Simulation summary

1. Pb4Sn4S2Te3Se3 (P2/m): PBE0 (remark: doubtful: it includes the strain energy of another functional's geometry) enthalpy of mixing ΔH_mix from the R3̄m end members Pb₂Sn₂SSe₃ and Pb₂Sn₂STe₃ 18.73 meV per atom